Computed values

CeLiNaSe$_{3}$ (space group #11)
functional: r2SCAN+rVV10
hole effective mass along [101]: 0.91 m0
hole effective mass along b: 3.5 m0
hole mass along an axis tilted 19° from [10$\bar{1}$]: 8.5 m0

SmTlS$_{2}$ (space group #166)
functional: r2SCAN+rVV10
hole eff. mass (ab plane): 0.53 m0
hole effective mass along [001]: 0.22 m0

PdPaGeH (space group #156)
functional: r²SCAN
hole eff. mass (ab plane): 2.7 m0
hole effective mass along [001]: 0.48 m0

RbKNaCl3 (space group P21/m)
functional: r2SCAN+rVV10
m$_{h}$* along a: 0.72 m0
hole effective mass along b: 36 m0

NiTiMoO6 (space group P42nm)
functional: r2SCAN+U
hole eff. mass (ab plane): 2.1 m0
hole effective mass along [001]: 2.8 m0

SnRb$_{3}$S$_{3}$ (space group #12)
functional: r2SCAN+rVV10
hole effective mass m$_{h}$* at 5° from the (001) normal: 0.87 m0
hole effective mass along b: 1.5 m0
hole effective mass m$_{h}$* at 5° from [100]: 12 m0

Ge$_{2}$IF$_{3}$ (space group #20)
functional: r2SCAN+rVV10
hole effective mass along [001]: 0.95 m0
m$_{h}$* along a: 1.1 m0
hole effective mass along b: 3.5 m0

Ca$_{4}$PSe$_{2}$Br (space group #10)
functional: r2SCAN+rVV10
hole effective mass along b: 0.26 m0
hole mass along an axis tilted 4° from [101]: 1.6 m0
hole mass along an axis tilted 4° from [10$\bar{1}$]: 2.7 m0

KAs$_{2}$Se$_{4}$ (space group #2)
functional: r2SCAN+rVV10
effective mass of holes at 8° to the b-axis: 0.49 m0
hole mass along an axis tilted 16° from [1$\bar{1}$1]: 1.4 m0
hole mass along an axis tilted 17° from [10$\bar{1}$]: 2.8 m0

C$_{8}$H$_{12}$Cl$_{2}$N$_{6}$O$_{4}$ (space group #15)
functional: r2SCAN+rVV10
hole effective mass along [001]: 3.7 m0
hole effective mass along b: 3.8 m0

YAgK$_{2}$Br$_{6}$ (space group #14)
functional: r2SCAN+rVV10
effective mass of holes along c*: 1.4 m0
hole effective mass along b: 3.9 m0
m$_{h}$* along a: 4.0 m0

NbBa$_{3}$O$_{6}$ (space group #1)
functional: r²SCAN
hole effective mass m$_{h}$* at 29° from [001]: 2.4 m0
effective mass of holes at 26° to the bc-plane normal: 5.7 m0
effective mass of holes at 13° to the b-axis: 8.4 m0

C$_{7}$H$_{15}$N$_{3}$O$_{6}$ (space group #1)
functional: r2SCAN+rVV10
hole effective mass m$_{h}$* at 4° from [100]: 2.0 m0
effective mass of holes at 20° to the b-axis: 18 m0

Cr2S3 (space group P-1)
functional: r²SCAN
hole mass along an axis tilted 20° from [11$\bar{1}$]: 1.3 m0
hole mass along an axis tilted 21° from [1$\bar{1}$0]: 1.9 m0
hole mass along an axis tilted 12° from [111]: 2.1 m0

MoAl$_{2}$Sr$_{3}$O$_{9}$ (space group #164)
functional: r²SCAN
hole eff. mass (ab plane): 1.2 m0
hole effective mass along [001]: 6.6 m0

HoRbSeS (space group #160)
functional: r2SCAN+rVV10
hole eff. mass (ab plane): 0.56 m0
hole effective mass along [001]: 4.3 m0

SrGeVO$_{5}$ (space group #15)
functional: r2SCAN+U
effective mass of holes at 4° to the bc-plane normal: 3.1 m0
hole effective mass along b: 11 m0
hole effective mass m$_{h}$* at 4° from [001]: 13 m0

Ni$_{2}$VO$_{7}$P (space group #8)
functional: r2SCAN+U
hole mass along an axis tilted 4° from [10$\bar{1}$]: 1.6 m0
hole effective mass along b: 3.9 m0
hole mass along an axis tilted 20° from [101]: 6.6 m0

Zn$_{3}$SrBa$_{2}$F$_{12}$ (space group #166)
functional: r²SCAN
hole eff. mass (ab plane): 1.5 m0

SnNa$_{2}$Cs$_{3}$P$_{3}$ (space group #64)
functional: r2SCAN+rVV10
m$_{h}$* along a: 1.2 m0
hole effective mass along b: 7.0 m0
hole effective mass along [001]: 15 m0

C$_{10}$H$_{11}$ClO$_{2}$ (space group #2)
functional: r2SCAN+rVV10
hole mass along an axis tilted 17° from [101]: 13 m0
hole mass along an axis tilted 20° from [1$\bar{1}$$\bar{1}$]: 27 m0
hole mass along an axis tilted 10° from [11$\bar{1}$]: 38 m0

RuCoNaCl$_{6}$ (space group #5)
functional: r2SCAN+U
hole effective mass m$_{h}$* at 6° from [100]: 3.0 m0
hole effective mass m$_{h}$* at 6° from the (001) normal: 4.9 m0

CH$_{5}$NTeZn (space group #61)
functional: r2SCAN+rVV10
m$_{h}$* along a: 0.77 m0
hole effective mass along [001]: 1.4 m0

Ca$_{2}$SeBr$_{2}$ (space group #164)
functional: r2SCAN+rVV10
hole eff. mass (ab plane): 1.0 m0
hole effective mass along [001]: 24 m0

VRb$_{2}$TeSe$_{2}$ (space group #12)
functional: r2SCAN+rVV10
hole effective mass along b: 2.3 m0
hole effective mass along [001]: 11 m0

Al$_{10}$Si$_{2}$O$_{19}$ (space group #6)
functional: r²SCAN
hole effective mass along b: 9.8 m0

W2MoSe6 (space group P-6m2)
functional: r2SCAN+rVV10
hole eff. mass (ab plane): 0.91 m0
hole effective mass along [001]: 1.1 m0

Rb(H2SO4)(HSO4) (space group P21/c)
functional: r²SCAN
hole effective mass m$_{h}$* at 12° from [001]: 13 m0
hole effective mass along b: 23 m0
effective mass of holes at 12° to the bc-plane normal: 24 m0

Al$_{7}$GaN$_{8}$ (space group #8)
functional: r²SCAN
hole effective mass m$_{h}$* at 2° from [100]: 0.45 m0
hole effective mass along b: 3.4 m0
hole effective mass m$_{h}$* at 2° from the (001) normal: 3.5 m0

CrGaInF$_{6}$ (space group #5)
functional: r2SCAN+U
hole mass along an axis tilted 11° from [10$\bar{1}$]: 18 m0
hole effective mass along b: 24 m0

C$_{2}$H$_{5}$KN$_{3}$O$_{4}$PS (space group #2)
functional: r2SCAN+rVV10
effective mass of holes at 26° to the bc-plane normal: 16 m0
hole mass along an axis tilted 3° from [101]: 29 m0

FeSbO$_{2}$At (space group #11)
functional: r2SCAN+rVV10
hole effective mass along b: 0.47 m0